Simulation summary

Compound  Symmetry  Method  Shear modulus G [GPa]  Modulus of elasticity in tension [GPa]
SrGeN2  I-42d  DFT-r2SCAN  62  159
monoclinic Al3LiON3H  C2/m, monoclinic  DFT-r2SCAN  52  123